orthorhombic TiSi₂ (#70), suspended 0.95 nm diameter [010]-oriented nanowire, crystal axes a, b, c in increasing length, each repeating unit containing 42 atoms as Ti₁₄Si₂₈ by PBEsol on rescaled r2SCAN geometries (remark: this method missed its lab check on elements' work functions; partly reconstructed from the ideal cut) => WF 3.94 eV